Simulation summary

IrCuB(010) in Fdd2, film 9.9 angstroms in thickness | r²SCAN+SOC (remark: doubtful: it includes the strain energy of another functional's geometry) | surface energy: 2.01 J m-2
CoCu(11-20) in R-3m, film 7.4 angstroms in thickness | HSE (remark: doubtful: it includes the strain energy of another functional's geometry) | surface energy: 1.54 J m-2